Computed values

dangling bond on nitrogen bridging two silicon atoms, with hydrogen introduced, near the interface of a Si3N4 film on (001)-oriented Si, 0.7 Å deep in Si, measured from interface 1; DFT (r2SCAN) (remark: one site in one model; this method missed its lab check); r(N-H) at charge 0 1.017 Å; ω_e of the N-H stretch, charge state 0 3463 cm^-1; anharmonic N-H stretch vibration wavenumber, q = 0 3302 cm^-1; harmonic N–deuterium stretch wavenumber, q = 0 2530 cm^-1; anharmonic N–D stretching-mode wavenumber (q = 0) 2444 cm^-1
an O vacancy with added NH near the interface of amorphous SiO2 on amorphous InGaZnO4 (model 2), 1.7 Å into the amorphous SiO2 from interface 1; DFT (r2SCAN) (remark: one site in one model; this method missed its lab check); r(N-H) at charge 0 1.017 Å; ω_e of the N-H stretch, charge state 0 3485 cm^-1; anharmonic N-H stretch vibration wavenumber, q = 0 3339 cm^-1; harmonic N–deuterium stretch wavenumber, q = 0 2547 cm^-1; anharmonic N–D stretching-mode wavenumber (q = 0) 2468 cm^-1